Crystal; Space group; System; Theory; Change of the net moment by a vacancy [μB]
SnCu2SeS2; Cmc2_1, No. 36; neutral Cu vacancy (V_Cu); DFT-r2SCAN; 0.00